Computed values

| crystal | system | theory | remark | core-level O 1s binding energy (from the vacuum level of the adsorbate-free surface, calibrated to one measured line) [eV] | core-level O 1s binding-energy shift (relative to the substrate's own line) [eV] |
|---|---|---|---|---|---|
| hydroxylated monoclinic ZrO2(-111) surface (4.5 bridging OH/nm²) | surface O atom (bonded to 3 Zr, and to Al of the adsorbate; 0.9 Å below the adsorbate-free surface's top heavy atom) beside intact adsorbed AlMe2Cl, coverage 0.75 per nm² | HSE06 ΔSCF on r2SCAN+rVV10 geometries | its lab check passed, but had no case like this; partly dissociated, with a bond stretched by over 18%; a bond of the surface opens | 535.01 | 0.38 |